Calculated properties

Task: estimate the DFT-r2SCAN result for Hg2BrF3 [Cm, #8].
Answer: least direct gap in r2SCAN, from whose bands the model starts 2.11 eV

Task: estimate the r2SCAN+rVV10 result for SnP2O4F5 [P4/nnc, #126].
Answer: volume 15.6 Å³ per atom

Task: estimate the optB86b-vdW result for NaOCN (sodium cyanate) [R3m, #160].
Answer: density 1.92 g/cm³ and energy above competing phases 29 meV/atom
In the lab, it shows a density of 1.937 g/cm³ (F5_1 type).

Task: estimate the r2SCAN+rVV10 with independent particles and HSE06's gap, where absorption reaches 1 per μm result for Mg6Al6As8S15 [P2/m, #10] (gap: HSE06, wavelength: 589, thickness: 500).
Answer: photon energy at which absorption reaches 1 per μm 1.50 eV

Task: estimate the DFT-HSE06 result for Tl2DyCuSe3 [R3m] (remark: 4f levels left out).
Answer: computed least direct gap 1.83 eV

Q: What does r2SCAN+rVV10 give for Lu2RuZn [Fm-3m, #225]?
A: The density is 11.30 g/cm³, the energy above competing phases is 50 meV/atom, the cohesive energy is 4.83 eV/atom and the states at Fermi level is 0.53 per eV per atom.

Task: estimate the DFT-r2SCAN result for Li5OBr3 [Immm, #71].
Answer: energy above competing phases 25 meV/atom

Q: What does a symmetry test for piezoelectricity give for Na2AlBS4 [C2/c]?
A: The size of the longitudinal piezoelectric coefficient d along c is 0.0 pC/N, the largest coupling of a longitudinal thickness vibration is 0.0 %, the largest longitudinal piezoelectric strain coefficient is 0.0 pC/N, the largest longitudinal piezoelectric stress coefficient is 0.00 C/m², the largest transverse coefficient e31,f of a clamped film is 0.00 C/m² and the largest longitudinal piezoelectric voltage coefficient is 0 mV m/N.